ordered Ba0.5Ca0.5CO3 (space group #188) by r2SCAN → formation energy -2.42 eV/atom
Li2ZnGe (space group #216) by r2SCAN → density 4.45 g/cm³, energy above competing phases 25 meV/atom, cohesive energy 2.49 eV/atom; vs experiment: Li2ZnGe (low-temperature β, Li2ZnSi type, P-3m1): density = 3.77 g/cm³ (X-ray density, X-ray diffraction)
Ra2BiNbO6 (space group #8) by HSE06 → formation energy -2.42 eV/atom
Co3Fe6Ge3O16 (space group #8) by r2SCAN+U → net magnetic moment 0.00 μB/atom
Li2Mn2OS2 (space group #139) by r2SCAN+rVV10 → largest atomic moment 3.89 μB, magnetisation 0.00 T, lead of parallel spins over the best other order -187.7 meV per magnetic atom
NiCoO3 (space group #146) by HSE06 → formation energy -1.13 eV/atom
K5Ni2F12 (space group #83) by r2SCAN+U → volume 15.4 Å³/atom
Li5Fe2Si2O9 (space group #12) by r2SCAN+U → formation energy -2.32 eV/atom
Li3MnSnP3 (space group #59) by r2SCAN → lead of parallel spins over the best other order -555 meV per magnetic atom
Li3ZnScS4 (space group #6) by r2SCAN → volume 18.1 Å³/atom
Rb2NaAsBr6 (space group #225) by DD-RSH-CAM with spin-orbit coupling → calculated excess of the least direct gap over the band gap by DD-RSH-CAM 0.25 eV
CuReO4 (copper(I) perrhenate) (space group #146) by r2SCAN → volume 21.1 Å³/atom